Computed values

1. Dy3CdO2B2H8Br4F (Pm): r²SCAN+rVV10 (remark: 4f levels left out) computed energy gap 4.0 eV
2. Al2PdBa2Si3S12 (I4/mcm): HSE06 hybrid DFT computed energy gap 3.0 eV
3. platinum titanium telluride PtTi4Te8 (P-3m1): r2SCAN meta-GGA largest atom-resolved magnetic moment 0.57 Bohr magnetons, saturation magnetization 0.00 T, modulus of the electron spin polarization P(EF) 0.00 %, min(E_non-FM) − EFM -9 meV per magnetic atom
4. Tl2Sc4Zr6N9 (P-3m1): r2SCAN meta-GGA theoretical density 7.38 g/cm^3, formation energy with respect to competing phases 63 meV/atom, cohesion energy 6.40 eV/atom, density of states at the Fermi energy 0.38 per eV per atom
5. K2Cu7ZnS6 (Cmm2), (011) surface: the study of adsorption in HSE06+D4 (starting from r²SCAN's structures) E_ads(H) from HSE06+D4 -0.41 eV
6. SrCdB8O14 (Pm): HSE06 hybrid DFT computed energy gap 5.2 eV
7. Na2Li4LaSb2As (R3m): r²SCAN+rVV10 theoretical density 4.18 g/cm^3, formation energy with respect to competing phases 23 meV/atom, cohesion energy 3.06 eV/atom
8. orthorhombic perovskite CeBaO3 (Pnma), ion: O, by: vacancy, directions: 1: a search for hops corrected in HSE06 (with a learned potential, which alone relaxed some or all structures) HSE06 migration energy for vacancy-mediated O diffusion along the most favorable pathway 0.35 eV
9. BeSi4O9 (Ccc2): derived from a search for surface states (r²SCAN) semilocal Eg(surface)/Eg(bulk) 92 %
10. IrAl16Ga8In7O48 (P1): HSE06 hybrid DFT computed energy gap 2.7 eV
11. cobalt gallium aluminum boride Co6GaAlB6 (Cmcm): r2SCAN meta-GGA theoretical density 6.77 g/cm^3, formation energy with respect to competing phases 66 meV/atom, cohesion energy 5.36 eV/atom, density of states at the Fermi energy 0.28 per eV per atom
12. Sc6Ru6Ga17 (Fm-3m): r2SCAN meta-GGA E_form -0.6 eV/atom
13. TlAcS2 (R-3m): r²SCAN+rVV10 total magnetic moment per atom 0.0 μ_B/atom
14. magnesium iron nickel phosphide Mg2Fe3Ni9P7 (P-6): r2SCAN meta-GGA theoretical density 6.50 g/cm^3, formation energy with respect to competing phases 2 meV/atom, cohesion energy 4.49 eV/atom, density of states at the Fermi energy 0.40 per eV per atom
15. W2SeS3 (Pnma): r2SCAN meta-GGA modulus of elasticity in shear 30 GPa, Young's modulus (Y) 72 GPa
16. CaLaGe3 (Fddd): r2SCAN meta-GGA total magnetic moment per atom 0.0 μ_B/atom
17. barium copper phosphide BaCuP (P2_13): r²SCAN+rVV10 ⟨γ⟩_Wulff 0.80 J/m², flatness of the minimum-surface-energy crystal shape 1, elongation of the equilibrium crystal shape 1, Wulff shape sphericity Ψ 0.94, formation energy of a 5-nanometer particle -0.731 eV/atom
18. Ag2S (Fd-3m): HSE06 hybrid DFT computed energy gap 0.0 eV [expt.: Ag2S (P21/c): band gap = 1.1 eV]
19. intermetallic Ta4Co8Ga3Al (I4/mmm): r2SCAN meta-GGA mean atomic volume 13 Å3/atom
20. Rb2ZnSnTe4 (I-42m): HSE06 hybrid DFT computed energy gap 1.4 eV
21. Mo5Os4Ir15 (P-3m1): r2SCAN meta-GGA total magnetic moment per atom 0.0 μ_B/atom
22. cobalt nickel beryllium germanide Co3Ni2BeGe3 (P6_3/mcm): r2SCAN meta-GGA modulus of elasticity in shear 54 GPa, Young's modulus (Y) 148 GPa
23. silver nickel oxide Ag2Ni3O6 (C2/m): r²SCAN+U theoretical density 6.24 g/cm^3, formation energy with respect to competing phases 49 meV/atom
24. aluminum oxide Al6O (P3m1): r²SCAN+rVV10 E_form -0.7 eV/atom
25. lanthanum gadolinium uranium oxide LaGdUO6 (P2_1/m): r2SCAN meta-GGA bulk elastic modulus 164 GPa
26. zinc tantalum oxide Zn4Ta2O9 (P-3c1), manganese-on-zinc substitution: r²SCAN, against HSE06's band edges donor depth below Ec 2.43 eV, deepest defect level measured from the nearest band edge 2.33 eV
27. MoTeSe (P321), (0001) surface plane: r²SCAN+rVV10 specific surface energy 0.1 J/m²
28. bismuth vanadium oxide BiVO4 (P2_1/m): r2SCAN meta-GGA E_form -2.1 eV/atom
29. Mg3Sb2 (P-3m1), no spin: r²SCAN+rVV10 theoretical density 4.05 g/cm^3, cohesion energy 2.69 eV/atom [expt.: Mg3Sb2 (P-3m1): density = 3.99 g/cm³]
30. Ti8ON4 (P-4m2): r2SCAN meta-GGA mean atomic volume 12 Å3/atom
31. Mg4Y5La3Te4Se12 (Pm): HSE06 hybrid DFT computed smallest direct gap 2.76 eV, theoretical density 4.59 g/cm^3, formation energy with respect to competing phases 55 meV/atom
32. neodymium zinc oxide Nd2ZnO4 (P4_2/ncm): r2SCAN meta-GGA theoretical density 7.32 g/cm^3